First-principles data

formula  space group  case  functional  remark  result
Sn$_{2}$Au$_{2}$CuAg  Cmme  (010)-oriented surface, thickness t = 13.3 Å  HSEsol  -  calculated band-gap energy 0.00 eV
Pd$_{6}$FeW  P4/mmm  neutral vacancy on the W sublattice, periodic cell with 32 atoms  PBEsol+DMFT  -  largest local d moment surviving at long times in the paramagnet 3.067 μB; largest instantaneous d-shell magnetic moment 3.158 μB
Sc2CoSi2  C2/m  (010) surface, 3.9 Å film  DFT (PBEsol)  -  DOS within ~0.2 eV of E$_{F}$ 1.012 states/eV per atom
AgAu  Imma  (001)-oriented surface, thickness t = 14.2 Å  DFT (r2SCAN)  -  surface energy γ 1.04 J/m^2
TaRu6Al5  C2/m  Ni substituting for Ru (next to 7 Al, 6 Ru and 1 Ta), 1 in 18  DFT (PBEsol)  -  DOS within ~0.4 eV of E$_{F}$ 0.587 states/eV per atom
Nb$_{2}$SrBa$_{3}$O$_{9}$  P$\bar{3}$m1  Cl atom occupying an O lattice site (6-fold site), 1 out of 18  LAK  -  calculated largest eigenvalue gap in the neighborhood of the Fermi level 3.153 eV; calculated gap between the highest occupied and lowest unoccupied levels 0.000 eV
Mo$_{3}$W$_{6}$Nb$_{2}$  C2/m  (110)-oriented surface, thickness t = 8.8 Å  PET-OMAD-S (machine-learned potential)  -  surface energy γ 3.27 J/m^2
Ge3SSeTe  Cm  (010) surface, 7.9 Å film  HSEsol  -  electron affinity 4.03 eV
ZnNaAsO$_{4}$  I$\bar{4}$  (100)-oriented surface, thickness t = 7.7 Å  DFT (PBEsol)  -  surface energy γ 0.61 J/m^2
Zr$_{3}$GeSi  C2/m  Sn atom occupying a Si lattice site, 1 out of 6  DFT (r2SCAN)  -  a-axis length 10.18 Å; unit-cell parameter b 10.21 Å; length of lattice vector c 3.742 Å; mean distance between the dopant and its 9 nearest neighbours 2.878 Å; atomic volume change ΔΩ/Ω$_{0}$ 1.831 %
Zn3SiGe2P6  C2  -  hybrid DFT (HSE06)  -  harmonic average of the effective mass of holes over crystal directions 0.252 m0; Hill-averaged shear modulus G$_{H}$ 54.85 GPa; polycrystalline Young's modulus (Hill) 135.9 GPa; formation energy referenced to the P$\bar{4}$m2 phases of ZnGeP$_{2}$ and ZnSiP$_{2}$ -0.553 meV atom⁻¹; VRH Poisson's ratio 0.238; longitudinal sound velocity v$_{l}$ (polycrystalline) 6.402 km/s
InHf$_{2}$N  R3m  neutral antisite Hf on the In sublattice, periodic cell with 28 atoms  DFT (PBEsol)  -  DOS within ~0.4 eV of E$_{F}$ 0.441 states/eV per atom
thortveitite (Sc$_{2}$Si$_{2}$O$_{7}$)  -  Zn atom occupying a Si lattice site, 1 out of 8  DFT (r2SCAN)  -  calculated largest eigenvalue gap in the neighborhood of the Fermi level 4.241 eV; calculated gap between the highest occupied and lowest unoccupied levels 0.247 eV
MgZnS2  Pnma  (010) surface, 3.7 Å film  DFT (r2SCAN)  doubtful: the cells may differ in a second way, such as a distortion that only some of them made, so their differences needn't come from the stated change  surface energy γ 0.46 J/m^2
Cd$_{3}$S$_{2}$Te  P3m1  (11$\bar{2}$0)-oriented surface, thickness t = 6.4 Å  HISS+SOC  -  ionisation energy 6.24 eV
AuPtScMg  F$\bar{4}$3m  -  DFT (r2SCAN)  -  average volume per atom 17.5 Å³/atom
L12 Co$_{3}$Ti  Pm$\bar{3}$m  -  PBEsol+DMFT  -  largest local d moment surviving at long times in the paramagnet 0.367 μB; largest instantaneous d-shell magnetic moment 1.615 μB
NbNi  P4/mmm  (101) surface, 13.2 Å film  hybrid DFT (HSE06)  -  WF 4.59 eV
Sc3In2AlN6  P-3m1  C substituting for N (site 3 of 3), 1 in 18  DFT-LDA  doubtful: it includes the strain energy of another functional's geometry  energy of substitution 4.71 eV
BiIn$_{2}$Au$_{2}$  Cmc2$_{1}$  (100)-oriented surface, thickness t = 8.6 Å  DFT (PBEsol)  -  surface energy γ 0.66 J/m^2
Te4O9  R-3  Bi substituting for Te (6-fold site), 1 in 8  EV93  -  cell spin magnetic moment 0.995 μB; maximum spin magnetic moment on a single atom 0.067 μB
Ga$_{5}$PAs$_{3}$Sb  Imm2  (010)-oriented surface, thickness t = 4.0 Å  DFT (PBEsol)  -  surface energy γ 0.55 J/m^2
CuSn2  Fm-3m  (111) surface, 14.8 Å film  r2SCAN+SOC  -  calculated band-gap energy 0.00 eV
SnAu$_{2}$Mg  Fm$\bar{3}$m  -  DFT (PBEsol)  without LO-TO splitting  ω$_{max}$(Γ) 189 1/cm